[rev-vdW-DF2//r²SCAN+rVV10] amorphous Ta2O5 surface bearing 4.7 OH groups per nm², tetrakis(dimethylamido)hafnium adsorbed on a full inhibitor layer of acetylacetone (enol) (bound by Hacac + OH* → C5H7O2* + H2O; 3.1 per nm²), less one molecule per cell,, in-plane cell area 1.27 nm² (remark: not checked against measurements; one patch of a glass that a learned potential made; the slab has a lower form): molecular adsorption energy, E(surface + molecule) − E(surface) − E(molecule) = -0.58 eV
[optB88-vdW//r²SCAN+rVV10] TiN (100), bare, tricarbonyl(trimethylenemethane)ruthenium adsorbed on a full inhibitor layer of 1-hexyne (bound by BuCCH → C6H9* + ½ H2; 5.6 per nm²), in-plane cell area 1.78 nm² (remark: not checked against measurements; its electronic state is in doubt): molecular adsorption energy, E(surface + molecule) − E(surface) − E(molecule) = -0.52 eV
[rev-vdW-DF2//r²SCAN+rVV10] amorphous SiO2 with 4.1 OH per nm², carrying the product of O-H* + MoO2Br2 → O-MoO2Br* + HBr, H2 adsorbed, 1.45 nm² cell (remark: not checked against measurements; one patch of a glass that a learned potential made; the slab has a lower form): molecular adsorption energy, E(surface + molecule) − E(surface) − E(molecule) = -0.15 eV
[rev-vdW-DF2//r²SCAN+rVV10] amorphous Al2O3 surface bearing 7.2 OH groups per nm², WCl5 adsorbed on a full inhibitor layer of aniline (bound by aniline + OH* → C6H6N* + H2O; 4.5 per nm²), in-plane cell area 1.11 nm² (remark: not checked against measurements; one patch of a glass that a learned potential made; the slab has a lower form): molecular adsorption energy, E(surface + molecule) − E(surface) − E(molecule) = -0.42 eV
[optB88-vdW//r²SCAN+rVV10] amorphous HfO2 with 6.7 OH per nm², (cyclopentadienyl)tris(dimethylamido)hafnium adsorbed on a full inhibitor layer of (dimethylamino)trimethylsilane (bound by SiMe3(NMe2) + H* → SiC3H9* + C2H7N; 2.5 per nm²), 1.19 nm² cell (remark: not checked against measurements; one patch of a glass that a learned potential made): molecular adsorption energy, E(surface + molecule) − E(surface) − E(molecule) = -1.15 eV
[HSE06-D3(BJ)//r²SCAN+rVV10] amorphous Si3N4 surface with 4.3 NH2 nm⁻² and 4.3 NH nm⁻², tetraisopropoxohafnium adsorbed on a full inhibitor layer of acetic acid (bound by AcOH + NH2* → C2H3O2* + NH3; 4.3 per nm²), in-plane cell area 1.16 nm² (remark: not checked against measurements; crowded by its periodic images; one patch of a glass that a learned potential made; the slab has a lower form): molecular adsorption energy, E(surface + molecule) − E(surface) − E(molecule) = -0.95 eV
[optB88-vdW//r²SCAN+rVV10] amorphous TiO2 surface bearing 4.1 OH groups per nm², tricarbonyl(trimethylenemethane)ruthenium adsorbed on a full inhibitor layer of trimethoxy(propyl)silane (bound by Si(nPr)(OMe)3 + H* → SiC5H13O2* + CH4O; 2.0 per nm²), less one molecule per cell,, in-plane cell area 1.46 nm² (remark: not checked against measurements; one patch of a glass that a learned potential made): molecular adsorption energy, E(surface + molecule) − E(surface) − E(molecule) = -1.03 eV
[HSE06-D3(BJ)//r²SCAN+rVV10] model native oxide of Mo: a-MoO3, 4.1 OH nm⁻², MoO2Cl2 adsorbed on a full inhibitor layer of butanethiol (bound by BuSH + OH* → C4H9S* + H2O; 4.1 per nm²), in-plane cell area 1.46 nm² (remark: not checked against measurements; one patch of a glass that a learned potential made): molecular adsorption energy, E(surface + molecule) − E(surface) − E(molecule) = -0.73 eV